Calculated properties

Q: What does r²SCAN+U give for FrMn4O8 (space group C2/m)?
A: The Curie Weiss temperature is 24 K.